DFT results

Q: What does N12-SX give for Li5AgO4 [C2/m]?
A: The E_onset (α = 10 μm⁻¹) is 3.881 eV, the reflectance R at λ = 589 nm is 11.68 %, the 589 nm refractive index is 2.038, the k at 589 nm is 0.000, the 193 nm refractive index is 1.275 and the k at 193 nm is 1.005.